formula  case  functional  remark  result
amorphous Ga-Zn oxide (Ga:Zn = 1:2)  O atom (bonded to 3 Zn; 2.06 Å from the defect) at interstitial H (charge -1; as a hydroxyl; nearest metals Zn at 2.4 Å, Zn at 2.4 Å, Zn at 2.7 Å, Zn at 2.9 Å and Ga at 3.3 Å)  LAK on r2SCAN geometries  such values missed their lab check; a learned potential made the glass; metals trap two of the electrons, and in HSE06 such forms are almost never as stable as charge +1; includes a lasting rearrangement of the glass  C_Q (e²qQ/h) of ¹⁷O 3.30 MHz
amorphous indium-gallium oxide (1:1 In:Ga)  O atom (bonded to 2 In and 1 Ga; 3.28 Å from the defect) at an O vacancy holding one H (charge -1; as H on metal; the missing O was bonded to 3 In and 1 Ga; nearest metals In at 1.6 Å, Ga at 1.7 Å, In at 2.4 Å, In at 2.4 Å and Ga at 3.6 Å)  DFT (r2SCAN)  such values missed their lab check; a learned potential made the glass; metals trap two of the electrons, and in HSE06 such forms are almost never as stable as charge +1  C_Q (e²qQ/h) of ¹⁷O 4.20 MHz; EFG tensor asymmetry 0.72
amorphous indium-gallium oxide (1:5 In:Ga)  O atom (bonded to 1 In and 2 Ga at 1.83 to 2.18 Å) (the lower in coupling of 2 such), defect-free, quenched sample 6  DFT (r2SCAN)  such values missed their lab check; a learned potential made the glass  C_Q (e²qQ/h) of ¹⁷O 5.14 MHz; EFG tensor asymmetry 0.62
a-In–Ga–Zn–O with cation ratio In:Ga:Zn = 1:4:1  O atom (bonded to 2 Ga and 1 Zn; 3.21 Å from the defect) at interstitial H (charge +1; as a hydroxyl; nearest metals Ga at 2.3 Å, In at 2.8 Å, Ga at 3.0 Å, Zn at 3.1 Å and Ga at 3.2 Å)  DFT (r2SCAN)  such values missed their lab check; a learned potential made the glass; includes a lasting rearrangement of the glass  C_Q (e²qQ/h) of ¹⁷O 5.96 MHz; EFG tensor asymmetry 0.56
a-In–Ga–Zn–O with cation ratio In:Ga:Zn = 3:1:1  O atom (bonded to 2 In and 2 Zn at 1.93 to 2.16 Å), defect-free, quenched sample 8  DFT (r2SCAN)  such values missed their lab check; a learned potential made the glass  C_Q (e²qQ/h) of ¹⁷O 2.26 MHz; EFG tensor asymmetry 0.82
a-In–Ga–Zn–O with cation ratio In:Ga:Zn = 4:1:1  O atom (bonded to 2 In, 1 Ga and 1 Zn; 3.49 Å from the defect) at an O vacancy holding one H (charge -1; as H on metal; the missing O was bonded to 2 In, 1 Ga and 1 Zn; nearest metals In at 1.7 Å, Ga at 1.8 Å, Zn at 2.3 Å, In at 2.5 Å and Zn at 3.8 Å)  LAK on r2SCAN geometries  such values missed their lab check; a learned potential made the glass; metals trap two of the electrons, and in HSE06 such forms are almost never as stable as charge +1  C_Q (e²qQ/h) of ¹⁷O 2.07 MHz
amorphous In-Zn oxide (In:Zn = 5:1)  O atom (bonded to 4 In; 3.40 Å from the defect) at two interstitial H from a split H2 (charge 0; as one H on metal and a hydroxyl; the metals nearest to either H are In at 1.8 Å, Zn at 2.3 Å, In at 2.6 Å, In at 2.8 Å and In at 3.2 Å)  DFT (r2SCAN)  such values missed their lab check; a learned potential made the glass  C_Q (e²qQ/h) of ¹⁷O 2.57 MHz; EFG tensor asymmetry 0.46
amorphous In-Ga oxide (In:Ga = 3:1)  O atom (of a hydroxyl; neighbours Ga at 2.05 Å (which has 5 O), In at 2.20 Å (6 O), In at 2.47 Å (5 O); H at 1.000 Å; 1.0 Å from the defect) at interstitial H (charge +1; as a hydroxyl; nearest metals Ga at 2.4 Å, In at 2.6 Å, In at 2.7 Å, In at 2.9 Å and In at 3.1 Å)  LAK on r2SCAN geometries  such values missed their lab check; a learned potential made the glass  C_Q (e²qQ/h) of ¹⁷O -4.77 MHz; EFG tensor asymmetry 0.65
a-In–Ga–Zn–O with cation ratio In:Ga:Zn = 1:1:2  O atom (bonded to 2 Ga and 1 Zn; 3.40 Å from the defect) at an O vacancy holding one H (charge +1; as H on metal; the missing O was bonded to 1 Ga and 2 Zn; nearest metals Ga at 1.9 Å, Zn at 1.9 Å, Zn at 2.5 Å, Ga at 3.3 Å and Zn at 3.4 Å)  DFT (r2SCAN)  such values missed their lab check; a learned potential made the glass  C_Q (e²qQ/h) of ¹⁷O 4.91 MHz; EFG tensor asymmetry 0.12
amorphous indium-zinc oxide (2:1 In:Zn)  O atom (bonded to 2 In and 2 Zn at 2.00 to 2.16 Å), defect-free, quenched sample 8  HSE06 on r2SCAN geometries  such values missed their lab check; a learned potential made the glass  C_Q (e²qQ/h) of ¹⁷O -3.70 MHz
amorphous gallium-zinc oxide (2:1 Ga:Zn)  O atom (bonded to 2 Ga and 1 Zn; 3.24 Å from the defect) at an O vacancy with one H 3.6 Å away (charge -1; as H on metal; the missing O was bonded to 2 Ga and 1 Zn; the metals nearest to the vacant site are Ga at 1.5 Å, Ga at 1.6 Å, Zn at 2.1 Å, Ga at 3.2 Å and Ga at 3.2 Å)  HSE06 on r2SCAN geometries  such values missed their lab check; a learned potential made the glass; metals trap two of the electrons; includes a lasting rearrangement of the glass  C_Q (e²qQ/h) of ¹⁷O 5.57 MHz
amorphous In-Ga-Zn oxide (In:Ga:Zn = 2:3:1)  O atom (bonded to 2 In and 2 Ga; 3.36 Å from the defect) at an O vacancy (charge 0; the missing O was bonded to 1 In, 1 Ga and 2 Zn; nearest metals Ga at 1.3 Å, Zn at 1.8 Å, Zn at 1.9 Å, In at 2.4 Å and In at 3.3 Å)  DFT (r2SCAN)  such values missed their lab check; a learned potential made the glass; the sign means little, as η is near 1  C_Q (e²qQ/h) of ¹⁷O 2.26 MHz; EFG tensor asymmetry 0.93
a-In–Ga–Zn–O with cation ratio In:Ga:Zn = 2:1:3  O atom (bonded to 2 In and 1 Zn at 1.92 to 2.09 Å), defect-free, quenched sample 3  HSE06 on r2SCAN geometries  such values missed their lab check; a learned potential made the glass  C_Q (e²qQ/h) of ¹⁷O 5.24 MHz
a-In–Ga–Zn–O with cation ratio In:Ga:Zn = 2:1:2  O atom (bonded to 2 Ga and 2 Zn; 2.65 Å from the defect) at interstitial H (charge +1; as a hydroxyl; nearest metals Zn at 2.4 Å, Zn at 2.4 Å, In at 2.5 Å, In at 2.6 Å and Ga at 2.7 Å)  HSE06 on r2SCAN geometries  such values missed their lab check; a learned potential made the glass  C_Q (e²qQ/h) of ¹⁷O -3.01 MHz
amorphous In-Ga oxide (In:Ga = 2:1)  O atom (bonded to 2 In and 1 Ga; 3.40 Å from the defect) at interstitial H (charge +1; as a hydroxyl; nearest metals In at 2.5 Å, In at 2.6 Å, In at 2.8 Å, Ga at 2.8 Å and In at 3.1 Å)  LAK on r2SCAN geometries  such values missed their lab check; a learned potential made the glass  C_Q (e²qQ/h) of ¹⁷O 4.36 MHz
a-In–Ga–Zn–O with cation ratio In:Ga:Zn = 4:2:3  O atom (bonded to 3 In; 2.53 Å from the defect) at an O vacancy holding two H (charge 0; as two H on metals; the missing O was bonded to 1 In, 1 Ga and 2 Zn; nearest metals Ga at 1.6 Å, Zn at 1.9 Å, In at 2.5 Å, Zn at 2.7 Å and Zn at 3.4 Å)  LAK on r2SCAN geometries  such values missed their lab check; a learned potential made the glass; the sign means little, as η is near 1  C_Q (e²qQ/h) of ¹⁷O -3.89 MHz
amorphous In-Ga-Zn oxide (In:Ga:Zn = 1:3:2)  O atom (bonded to 1 In, 1 Ga and 2 Zn; 2.83 Å from the defect) at an O vacancy (charge +2; the missing O was bonded to 2 In and 1 Ga; nearest metals In at 2.2 Å, Ga at 2.8 Å, In at 3.0 Å, Zn at 3.2 Å and Ga at 3.3 Å)  HSE06 on r2SCAN geometries  such values missed their lab check; a learned potential made the glass  C_Q (e²qQ/h) of ¹⁷O 1.60 MHz
amorphous indium-zinc oxide (1:5 In:Zn)  O atom (bonded to 4 Zn at 1.94 to 2.00 Å) (the 3rd highest in coupling of 3 such), defect-free, quenched sample 3  DFT (r2SCAN)  such values missed their lab check; a learned potential made the glass  C_Q (e²qQ/h) of ¹⁷O 1.47 MHz; EFG tensor asymmetry 0.58
amorphous indium-gallium oxide (1:2 In:Ga)  O atom (bonded to 1 In and 2 Ga; 3.84 Å from the defect) (the higher in coupling of 2 such) at an O vacancy (charge +2; the missing O was bonded to 1 In and 2 Ga; nearest metals Ga at 2.0 Å, Ga at 2.1 Å, In at 2.2 Å, Ga at 3.3 Å and Ga at 3.5 Å)  DFT (r2SCAN)  such values missed their lab check; a learned potential made the glass  C_Q (e²qQ/h) of ¹⁷O 4.12 MHz; EFG tensor asymmetry 0.48
amorphous Ga-Zn oxide (Ga:Zn = 5:1)  O atom (bonded to 3 Ga at 1.84 to 2.02 Å), defect-free, quenched sample 5  HSE06 on r2SCAN geometries  such values missed their lab check; a learned potential made the glass  C_Q (e²qQ/h) of ¹⁷O 4.50 MHz
a-In–Ga–Zn–O with cation ratio In:Ga:Zn = 5:1:6  O atom (bonded to 2 In and 2 Zn; 2.80 Å from the defect) at an O vacancy with one H 2.7 Å away (charge -1; as H on metal; the missing O was bonded to 1 In and 3 Zn; the metals nearest to the vacant site are Zn at 1.6 Å, Zn at 1.8 Å, In at 2.0 Å, Zn at 2.2 Å and Zn at 3.1 Å)  DFT (r2SCAN)  such values missed their lab check; a learned potential made the glass; it may ionize in a larger cell; metals trap two of the electrons, and in HSE06 such forms are almost never as stable as charge +1  C_Q (e²qQ/h) of ¹⁷O -3.13 MHz; EFG tensor asymmetry 0.79
amorphous In-Ga-Zn oxide (In:Ga:Zn = 3:1:2)  O atom (bonded to 3 In and 1 Zn; 2.65 Å from the defect) at an O vacancy (charge +2; the missing O was bonded to 2 In and 1 Zn; nearest metals Zn at 2.2 Å, In at 2.3 Å, In at 2.4 Å, Zn at 2.7 Å and In at 3.0 Å)  LAK on r2SCAN geometries  such values missed their lab check; a learned potential made the glass; includes a lasting rearrangement of the glass  C_Q (e²qQ/h) of ¹⁷O 3.08 MHz
amorphous indium-zinc oxide (1:2 In:Zn)  O atom (bonded to 1 In and 3 Zn; 2.65 Å from the defect) at an O vacancy with one H 2.9 Å away (charge -1; as H on metal; the missing O was bonded to 4 Zn; the metals nearest to the vacant site are Zn at 1.5 Å, Zn at 1.6 Å, Zn at 1.8 Å, Zn at 2.3 Å and Zn at 3.2 Å)  LAK on r2SCAN geometries  such values missed their lab check; a learned potential made the glass; it may ionize in a larger cell; metals trap two of the electrons, and in HSE06 such forms are almost never as stable as charge +1  C_Q (e²qQ/h) of ¹⁷O -2.18 MHz
a-In–Ga–Zn–O with cation ratio In:Ga:Zn = 10:1:1  O atom (bonded to 3 In; 3.06 Å from the defect) at an O vacancy holding one H (charge +1; as H on metal; the missing O was bonded to 2 In and 1 Ga; nearest metals Ga at 2.0 Å, In at 2.3 Å, In at 2.7 Å, Zn at 3.7 Å and Ga at 3.8 Å)  LAK on r2SCAN geometries  such values missed their lab check; a learned potential made the glass  C_Q (e²qQ/h) of ¹⁷O 4.92 MHz